4H-SiC, Co-for-Si substitution, 4H polytype, charge -2, spin 3/2, on the hexagonal site of Si, about C3v symmetry, nucleus: C with 4 Si at 1.87 to 1.90 Å, 4.77 Å from the atom with the most spin, mean of 9 alike
functional: HSE06
isotropic HFCC for ¹³C: 2.34 MHz
¹³C anisotropic hyperfine parameter b (A∥ = a + 2b): 0.42 MHz
∫(ρ↑ − ρ↓) dV over the atom's Voronoi cell: 0.008 electrons
s-orbital spin population in the atom's PAW sphere: 0.001 electrons
atomic p spin population ρ_p (PAW sphere): 0.004 electrons